First-principles data

RbAm2Cl8 [C2/m] was studied in r2SCAN+rVV10, where its Drude plasma energy ħΩ_p equals 0.55 eV, its Fermi-surface rms average of vF equals 0.71 ×10⁵ m/s, its resistivity–mean free path product (ρλ) equals 125 ×10⁻¹⁶ Ω m², its ωp,min equals 0.48 eV, its maximum plasma energy ħω_p equals 0.66 eV and its product of bulk resistivity and mean free path (ρ0λ) along the optimal axis equals 92.3 ×10⁻¹⁶ Ω m².

Within r2SCAN, Sr5Ag2Au [I4/mcm] is found to have a Drude plasma energy ħΩ_p of 2.34 eV, a Fermi-surface rms average of vF of 3.53 ×10⁵ m/s, a resistivity–mean free path product (ρλ) of 33.6 ×10⁻¹⁶ Ω m², an ωp,min of 2.25 eV, a maximum plasma energy ħω_p of 2.38 eV and a product of bulk resistivity and mean free path (ρ0λ) along the optimal axis of 32.5 ×10⁻¹⁶ Ω m².